Simulation summary

Task: estimate the r²SCAN result for tetragonal MnFeSi$_2$ (space group P4/mmm).
Answer: formation energy -0.21 eV atom⁻¹

Task: estimate the r²SCAN result for monoclinic Y$_3$Cu$_3$Zn (space group C2/m).
Answer: formation energy -0.26 eV atom⁻¹

Q: What does r²SCAN give for tetragonal NbRu$_4$Sn$_3$ (space group I4/mmm)?
A: The formation energy is -0.17 eV atom⁻¹.

Q: What does r²SCAN give for Sc3AlO6 (space group Cmc21)?
A: The formation energy is -3.65 eV atom⁻¹.